First-principles data

## V₃Mo(PO₄)₆ in P1
r2SCAN+U results
bulk modulus divided by modulus of rigidity: 1.40
P-wave velocity VP: 6.24 km s⁻¹
shear sound velocity: 3.78 km s⁻¹
Debye-averaged speed of sound: 4.17 km s⁻¹
Debye temp.: 530 K
theoretical minimum κL: 1.4 W/mK